{"formula": "reaction Ru(cymene)* → Ru(cyclo[C(CH(CH2)(CH3))CHCHC(CH3)CHCH])* + H* on Ru(10-15)", "case": "cymene: p-cymene", "xc": "harmonic transition-state theory on rev-vdW-DF2", "remark": "this method missed its lab check on barriers", "log₁₀ of the forward rate constant k_f (s⁻¹) at 200 °C": 9.9, "log₁₀ of the forward rate constant k_f (s⁻¹) at 300 °C": 10.4, "log₁₀ of the forward rate constant k_f (s⁻¹) at 400 °C": 10.9, "log10 of the reverse rate constant in s⁻¹ at 300 °C, per site at unit coverages": 6.3}
{"formula": "elementary step SiSiSi* + * → Si₂* + Si* on Rh(211)", "xc": "harmonic transition-state theory on rev-vdW-DF2", "remark": "this method missed its lab check on barriers; an adsorbate's atoms are at most weakly bonded to each other; the barrier may be too low, as DFT didn't follow the whole path", "log₁₀ of the forward rate constant k_f (s⁻¹) at 200 °C": 7.5, "log₁₀ of the forward rate constant k_f (s⁻¹) at 300 °C": 8.4, "log₁₀ of the forward rate constant k_f (s⁻¹) at 400 °C": 9.1, "log10 of the reverse rate constant in s⁻¹ at 300 °C, per site at unit coverages": 6.1}
{"formula": "H loss from cyclo[C(CCH)CCHCHCH]* to the surface, giving cyclo[C(CC)CCHCHCH]* + H*, on Al/Ni-terminated NiAl(110)", "xc": "harmonic transition-state theory on optB88-vdW//rev-vdW-DF2", "remark": "the same calculation in rev-vdW-DF2 missed its lab check on barriers", "log₁₀ of the forward rate constant k_f (s⁻¹) at 200 °C": 3.2, "log₁₀ of the forward rate constant k_f (s⁻¹) at 300 °C": 5.0, "log₁₀ of the forward rate constant k_f (s⁻¹) at 400 °C": 6.2, "log10 of the reverse rate constant in s⁻¹ at 300 °C, per site at unit coverages": 6.2}
{"formula": "reaction AlCpCl* → AlCl* + (Cp)* on Al/Rh-terminated RhAl(110)", "xc": "harmonic transition-state theory on RPBE//rev-vdW-DF2", "log₁₀ of the forward rate constant k_f (s⁻¹) at 200 °C": 11.3, "log₁₀ of the forward rate constant k_f (s⁻¹) at 300 °C": 11.7, "log₁₀ of the forward rate constant k_f (s⁻¹) at 400 °C": 12.0, "log10 of the reverse rate constant in s⁻¹ at 300 °C, per site at unit coverages": 9.6}
{"formula": "surface reaction NiCl₂* + SiH₃* ⟶ NiCl* + SiH₃Cl* on the Si-terminated NiSi₂(111) slab", "xc": "harmonic transition-state theory on rev-vdW-DF2", "remark": "this method missed its lab check on barriers; the saddle is only one stage's, and another may be higher; DFT didn't follow the whole path", "log10 k_fwd (s⁻¹ per site, unit coverages) at 200 °C": 3.3, "log10 k_fwd (s⁻¹ per site, unit coverages) at 300 °C": 4.8, "log10 k_fwd (s⁻¹ per site, unit coverages) at 400 °C": 5.8, "log10 of the reverse rate constant in s⁻¹ at 300 °C, per site at unit coverages": 4.8}
{"formula": "the reaction IrCp(CO)2* + H* → Ir(CO)2* + CpH* on Ir(111)", "xc": "harmonic transition-state theory on rev-vdW-DF2", "remark": "this method missed its lab check on barriers; the saddle is only one stage's, and another may be higher; a lower path, on which other bonds change too, may exist; DFT didn't follow the whole path", "log10 k_fwd (s⁻¹ per site, unit coverages) at 200 °C": 1.0, "log10 k_fwd (s⁻¹ per site, unit coverages) at 300 °C": 3.2, "log10 k_fwd (s⁻¹ per site, unit coverages) at 400 °C": 4.8, "log10 of the reverse rate constant in s⁻¹ at 300 °C, per site at unit coverages": 5.0}
{"formula": "surface reaction MoOCl₄* + Al* ⟶ MoOCl₃* + AlCl* on the Mo(321) slab", "xc": "harmonic transition-state theory on RPBE//rev-vdW-DF2", "remark": "the path may rise further; only an estimate, as no saddle converged; further bonds break past the saddle", "log10 k_fwd (s⁻¹ per site, unit coverages) at 200 °C": 9.6, "log10 k_fwd (s⁻¹ per site, unit coverages) at 300 °C": 10.1, "log10 k_fwd (s⁻¹ per site, unit coverages) at 400 °C": 10.5, "log10 of the reverse rate constant in s⁻¹ at 300 °C, per site at unit coverages": -1.0}
{"formula": "reaction SiH₃SiHSiH₃* → SiH₃SiH* + SiH₃* on Si-terminated MnP-type RhSi(011) (axes b < a < c)", "xc": "harmonic transition-state theory on r2SCAN+rVV10//rev-vdW-DF2", "remark": "the same calculation in rev-vdW-DF2 missed its lab check on barriers; an adsorbate has partly split", "log₁₀ of the forward rate constant k_f (s⁻¹) at 200 °C": 7.6, "log₁₀ of the forward rate constant k_f (s⁻¹) at 300 °C": 8.7, "log₁₀ of the forward rate constant k_f (s⁻¹) at 400 °C": 9.4}
{"formula": "the reaction CH3C(O)NC* → CH2C(O)NC* + H* on Ni(111)", "xc": "harmonic transition-state theory on RPBE//rev-vdW-DF2", "log₁₀ of the forward rate constant k_f (s⁻¹) at 200 °C": -6.3, "log₁₀ of the forward rate constant k_f (s⁻¹) at 300 °C": -3.1, "log₁₀ of the forward rate constant k_f (s⁻¹) at 400 °C": -0.8, "log10 of the reverse rate constant in s⁻¹ at 300 °C, per site at unit coverages": 7.9}
{"formula": "reaction CH3C(CH2)CH2* → tmm* + H* on Mo/N-terminated β-Mo2N(001)", "case": "tmm: trimethylenemethane", "xc": "harmonic transition-state theory on RPBE//rev-vdW-DF2", "log₁₀ of the forward rate constant k_f (s⁻¹) at 200 °C": 8.1, "log₁₀ of the forward rate constant k_f (s⁻¹) at 300 °C": 8.9, "log₁₀ of the forward rate constant k_f (s⁻¹) at 400 °C": 9.5}
{"formula": "reaction Mo((CH3)3CN)2* → Mo(CH3C(CH2)(CH3)N)((CH3)3CN)* + H* on Si-terminated tetragonal MoSi2(112)", "xc": "harmonic transition-state theory on RPBE//rev-vdW-DF2", "log₁₀ of the forward rate constant k_f (s⁻¹) at 200 °C": -4.4, "log₁₀ of the forward rate constant k_f (s⁻¹) at 300 °C": -1.3, "log₁₀ of the forward rate constant k_f (s⁻¹) at 400 °C": 0.8, "log10 of the reverse rate constant in s⁻¹ at 300 °C, per site at unit coverages": -9.6}
{"formula": "reaction of adsorbed AlI with adsorbed H to form adsorbed Al and adsorbed HI on Cu(111)", "xc": "harmonic transition-state theory on RPBE//rev-vdW-DF2", "remark": "no saddle, and the path may rise further", "log10 k_fwd (s⁻¹ per site, unit coverages) at 200 °C": -8.1, "log10 k_fwd (s⁻¹ per site, unit coverages) at 300 °C": -4.0, "log10 k_fwd (s⁻¹ per site, unit coverages) at 400 °C": -1.1}
{"formula": "reaction CH* → C* + H* on Al-terminated γ-TiAl(110)", "xc": "harmonic transition-state theory on optB88-vdW//rev-vdW-DF2", "remark": "the same calculation in rev-vdW-DF2 missed its lab check on barriers", "log₁₀ of the forward rate constant k_f (s⁻¹) at 200 °C": 1.6, "log₁₀ of the forward rate constant k_f (s⁻¹) at 300 °C": 3.6, "log₁₀ of the forward rate constant k_f (s⁻¹) at 400 °C": 5.0, "log10 of the reverse rate constant in s⁻¹ at 300 °C, per site at unit coverages": 3.0}
{"formula": "Co–acac bond cleavage in Co(acac)2 adsorbed on Co(0001) yielding surface-bound Co(acac) and acac fragments", "case": "acac: acetylacetonate", "xc": "harmonic transition-state theory on optB88-vdW//rev-vdW-DF2", "remark": "the same calculation in rev-vdW-DF2 missed its lab check on barriers; it probably has a faster way to split; only an estimate, as no saddle converged", "log₁₀ of the forward rate constant k_f (s⁻¹) at 200 °C": -1.8, "log₁₀ of the forward rate constant k_f (s⁻¹) at 300 °C": 0.7, "log₁₀ of the forward rate constant k_f (s⁻¹) at 400 °C": 2.4, "log10 of the reverse rate constant in s⁻¹ at 300 °C, per site at unit coverages": 1.9, "log10 of the reaction probability per incident gas molecule at 300 °C": 0.0}
{"formula": "reaction CoCl* → Co* + Cl* on Co/Si-terminated CoSi(100) precovered with 15.4 Si per nm²", "case": "simulation cell of 1.17 nm² in the surface plane", "xc": "harmonic transition-state theory on r2SCAN+rVV10//rev-vdW-DF2", "remark": "the same calculation in rev-vdW-DF2 missed its lab check on clean surfaces' barriers; the surface itself rearranges; the layer rearranges into a higher form than its reference, and a lower one may exist; the slab's lower magnetic state isn't used", "log₁₀ of the forward rate constant k_f (s⁻¹) at 200 °C": 12.2, "log₁₀ of the forward rate constant k_f (s⁻¹) at 300 °C": 12.3, "log₁₀ of the forward rate constant k_f (s⁻¹) at 400 °C": 12.3, "log10 of the reverse rate constant in s⁻¹ at 300 °C, per site at unit coverages": 1.0}